Computed values

gas-phase oxidative-addition pathway from RuH2(PF3)3 + SiH2Cl2 to RuH2(SiH2Cl)Cl(PF3)3; ωB97X-D3(BJ) (remark: an atom bridges the metal and another atom in the product); Si-Cl distance (broken bond, in the product): 2.68 Å; Si-Cl Mayer bond order (broken bond, in the product): 0.25; Ru-Si distance (new bond in the product): 2.45 Å; Ru-Si Mayer bond order (new bond in the product): 0.55; Ru-Cl distance (new bond in the product): 2.40 Å; Ru-Cl Mayer bond order (new bond in the product): 0.75
saddle point of the gas-phase WCl5 + c-(OSiH2OSiH2OSiH2OSiH2) → W(OSiH2OSiH2OSiH2OSiH2Cl)Cl4 reaction, doublet path; second reactant: a molecular model of a siloxane ring of four Si; surface modeled: silica; ωB97X-V; Si-Cl distance (forming bond): 2.32 Å; Si-Cl Mayer bond order (forming bond): 0.67
the transition state of the gas-phase oxidative addition Cu(hfac) + SiH2Cl2 → Cu(SiH2Cl)(hfac)Cl, triplet path; hfac: hexafluoroacetylacetonate; ωB97X-D3(BJ); Si-Cl distance (breaking bond): 3.31 Å; Si-Cl Mayer bond order (breaking bond): 0.07; Cu-Si distance (forming bond): 2.84 Å; Cu-Si Mayer bond order (forming bond): 0.18; Cu-Cl distance (forming bond): 2.13 Å; Cu-Cl Mayer bond order (forming bond): 1.00